{"formula": "TaN", "sg": "P-6m2", "case": "cleavage fracture along a (10-10) sheet of C_i defects, WC structure type, 2.95 C/nm² = 1 per 4 primitive 2D cells, no net cell charge, interplanar spacing at the cut 1.70 Å, terminations N and Ta on the two faces", "xc": "DFT (r2SCAN)", "remark": "not checked against measurements; r2SCAN probably overstates the clean faces' magnetism; the clean faces are a reconstruction, which may need heat to form", "change in relaxed work of separation per C atom (bulk-to-surface segregation energy, negative if embrittling) [eV]": -2.68, "change in relaxed work of separation ΔW_sep/W_sep,0 relative to the pure crystal [%]": -30.4, "relaxed cleavage energy (sum over both faces) [J m⁻²]": 2.90}